{"formula": "ordered Ge₀.₅Sn₀.₅Si₂N₄", "sg": "P1", "case": "+2.4% strain along [100], no Poisson relaxation", "xc": "GGA-PBEsol", "mean distance to the nearest neighbour [Å]": 1.775, "shortest distance from Si to its first shell of neighbours [Å]": 1.707, "longest distance from Si to its first shell of neighbours [Å]": 1.835}